Computed values

According to PBE+D3, rhombohedral BiSbSeTe$_2$ in R3m has a mean atomic volume of 31.9 Å3/atom.

According to PBEsol, monoclinic Mg$_3$CdZn$_2$O$_6$ in Cm has a ΔE$_{mix}$ vs. C2/m Mg$_2$ZnO$_3$ and C2/m Cd$_2$ZnO$_3$ of 45.25 meV/atom.

At the PET-OMAD-S (machine-learned potential) level, a neutral vacant C site ($\mathrm{Va_{C}}$) (next to 2 Ta and 4 Ti) in orthorhombic TiTaC in Imma (24-atom cell, from the pure elements) shows a defect formation energy of 2.81 eV.

According to PBE, the (110) surface of Mo in Im-3m (11.2 Å film) has a mean density of states in a window of roughly ±0.2 eV centred on E$_F$ of 0.834 states/eV per atom.